Simulation summary

TASK gives MgCdHg2Te4 (P3m1) a hole mass (harmonic mean over directions) of 0.169 m_e.

r²SCAN gives a two-dimensional crystal of Hf$_{2}$S$_{3}$Se a hole mass (harmonic mean over directions) of 0.243 m_e.

r2SCAN+D3(BJ)-ATM predicts that HfTi$_{3}$O$_{8}$ (Immm, no. 71) (-0.8% [100] uniaxial strain) has a hole mass (harmonic mean over directions) of 2.456 m_e, an energy relative to the unstrained cell of 0.896 meV/atom and a uniaxial stress, positive in tension of -3.312 GPa.

r²SCAN predicts that MgZn$_{3}$Se$_{4}$ (Cm, no. 8) has a hole mass (harmonic mean over directions) of 0.399 m_e.

GLLB-SC gives CuCd2GaS4 (I-42m) (-1.5% uniaxial strain along [001], other dimensions held) a hole mass (harmonic mean over directions) of 0.854 m_e.

LDA gives Ge2H7N3O2 (P-1) (remark: doubtful) a hole mass (harmonic mean over directions) of 2.802 m_e.

HSE06+D3(BJ) predicts that C$_{4}$H$_{12}$F$_{2}$CuN$_{20}$ (P4nc, no. 104) (remark: doubtful) has a hole mass (harmonic mean over directions) of 4.330 m_e.

WC predicts that Hg3PI3 (Pm) has a hole mass (harmonic mean over directions) of 0.193 m_e.

WC predicts that SrCaTi$_{4}$O$_{10}$ (P1, no. 1) (-3% (100) biaxial strain) (remark: doubtful) has a hole mass (harmonic mean over directions) of 3.106 m_e.

GAM predicts that Na$_{2}$Li$_{4}$UO$_{6}$ (P$\bar{3}$m1, no. 164) has a hole mass (harmonic mean over directions) of 3.736 m_e.

GGA-PBEsol gives Li$_{2}$CaGeSe$_{4}$ (I$\bar{4}$2m, no. 121) a hole mass (harmonic mean over directions) of 0.510 m_e, a shear modulus (Hill average) of 16.74 GPa, a Young's modulus (Hill average) of 43.70 GPa, an elastic constant C11 of 68.33 GPa and an elastic constant C12 of 17.56 GPa.

r²SCAN predicts that Mg$_{2}$CdZnTe$_{4}$ (I$\bar{4}$2m, no. 121) (-1% (001) biaxial strain) has a hole mass (harmonic mean over directions) of 0.358 m_e, an energy relative to the unstrained cell of 1.060 meV/atom and a mean in-plane stress, positive in tension of -0.468 GPa.

GGA-PBEsol predicts that Ag$_{3}$AlGa$_{2}$S$_{6}$ (P31c, no. 159) (+2.4% strain along [11$\bar{2}$0], no Poisson relaxation) (remark: doubtful) has a hole mass (harmonic mean over directions) of 0.618 m_e.

GGA-PBEsol gives Ca3SnF2 (Cmcm) (at 1 GPa) (remark: doubtful) a hole mass (harmonic mean over directions) of 0.970 m_e.

GGA-PBEsol gives monoclinic magnesium tungstate (-0.75% [100] uniaxial strain) (remark: doubtful) a hole mass (harmonic mean over directions) of 4.019 m_e.

r²SCAN predicts that tungsten trioxide (P4/nmm, no. 129) (+4.5% [100]/[001] shear strain) (remark: doubtful) has a hole mass (harmonic mean over directions) of 1.615 m_e.